Calculations on a neutral S-on-Te antisite (next to 1 Cd and 3 Zn) in CdZn3STe3 [Pmm2] (32-atom cell, from the pure elements) with SevenNet-0 (machine-learned potential) yield a formation energy of -0.4 eV.
Calculations on V4Mo5 [C2/m] with r²SCAN yield an average DOS within approximately ±0.4 eV of the Fermi level of 0.678 states/eV per atom.